Simulation summary

Compound & Symmetry & Case & Theory & Electron effective mass [electron masses] & experimental value \\
\hline
orthorhombic MgZn5O6 & C222 & +3% uniaxial strain along [001] & r2SCAN+rVV10 & 0.22 & - \\
tetragonal Sr2HfTiO6 & I4/m & +3.6% biaxial strain in the (001) plane & PBEsol & 0.72 & - \\
trigonal ScGe2SbTe5 & P3m1 & -0.75% biaxial strain in the (0001) plane & GLLB-SC & 0.54 & - \\
hexagonal diamond silicon & P63/mmc & - & SCC-DFTB (tight binding) & 0.10 & Si (phase not stated): electron mass = 0.19 m_e (light electrons (smaller of two masses)) \\
tetragonal K2CdF2Cl2 & P4/mmm & - & r2SCAN+rVV10 & 0.49 & - \\
orthorhombic Li8SiGeO8 & Amm2 & +0.5% uniaxial strain along [010] & PBE+D3 & 0.64 & - \\
Li6CdCl8 & Fm-3m & - & PBE & 0.49 & - \\
monoclinic CdSnGe2O7 & C2 & +2% uniaxial strain along [100], other dimensions held & LDA & 0.23 & - \\